| formula | symmetry | theory | remark | net moment [μB/atom] |
|---|---|---|---|---|
| W2NiPt3 | Pma2 | DFT-r2SCAN | - | 0.0 |
| Ba4Be3SiO6N2 | Pmna | r²SCAN+rVV10 | - | 0.0 |
| UZrC2 | P4/mmm | DFT-r2SCAN | - | 0.0 |
| Ba4Sr12LaAsS16 | P-1 | r²SCAN+rVV10 | - | 0.0 |
| Ba4Cu3O6(O2) | Cmcm | DFT-r2SCAN | - | 0.0 |
| Nb6I13F | Aea2 | r²SCAN+rVV10 | - | 0.0 |
| ScNbC2 | R-3m | DFT-r2SCAN | - | 0.0 |
| CsCaAs | P4/nmm | r²SCAN+rVV10 | - | 0.0 |
| CaMnAlO4 | Pnma | r²SCAN+U | - | 0.0 |
| ScZr3C2 | P-3m1 | DFT-r2SCAN | - | 0.0 |
| CuNbF8 | P2_1 | r²SCAN+rVV10 | - | 0.0 |
| Sc3NiPt2 | P-3m1 | DFT-r2SCAN | - | 0.0 |
| U3Hf5C8 | C2/m | DFT-r2SCAN | the magnetic order is undecided | 0.0 |
| Cs17Pr18AgS36 | P3m1 | HSEsol | 4f moments left out | 0.0 |
| Ba2Au2Ge | Immm | DFT-r2SCAN | - | 0.0 |
| NiAl3Si2O10 | P-1 | DFT-r2SCAN | - | 0.0 |